Computed values

compound	symmetry	theory	calculated bandgap energy [eV]
Al3 In1 N2 Sb2	#8	PBEsol	0.00